r2SCAN run on HfCo2Si2 [P4/nmm] finished: spin polarization of the current (negative for minority spin) = 0.00 %, lowest plasma frequency ωp along any direction = 2.65 eV, ħω_p (largest principal component) = 4.13 eV, electron mean free path–resistivity product λρ_0 = 14.6 10⁻¹⁶ Ω m², resistivity–mean free path product along the most favorable axis = 12.0 10⁻¹⁶ Ω m², ρ × λ (worst-case axis) = 25.8 10⁻¹⁶ Ω m²
r2SCAN run on Ba4Zn4Ge19 [R3c] finished: crystallographic density Dx = 5.82 g/cm³, signed distance to the hull of all other phases (positive above) = -25 meV atom⁻¹, atomisation energy per atom = 3.60 eV per atom
r2SCAN+rVV10 run on K6Bi2O [C2/c] finished: shear modulus = 8 GPa, Young's modulus E = 21 GPa
r2SCAN run on CaPb2Bi2 [R-3m] finished: E_f = -0.39 eV per atom